At the r²SCAN+rVV10 level, Mn3InGaAs4 (space group P3m1) shows a net magnetization of 0.00 μ_B/atom. At the r²SCAN+rVV10 level, monoclinic Cd₃BiBr₃ (space group Pm) shows an average volume per atom of 33.7 Å^3/atom.